Simulation summary

formula & symmetry & method & nearest-neighbor magnetic coupling J1 (exact exchange only, positive = antiferromagnetic) [meV] \\
\hline
KPdF3 & Pm-3m & Exact exchange alone, on PBE+U's orbitals & -31.24 \\